Simulation summary

| compound | symmetry | case | method | remark | energy of defect formation with the Fermi level at the gap centre [eV] | most stable charge state with the Fermi level at midgap [e] | E_f(q = +1, E_F = E_VBM) [eV] |
|---|---|---|---|---|---|---|---|
| ordered In0.25Al0.75As | #215 | Na interstitial, chemically ordered alloy, elemental reservoirs (Δμ_i = 0 for all species) | hybrid DFT (HSE06) | a lower state may be missing; not checked against measurements | 0.72 | 1 | -0.36 |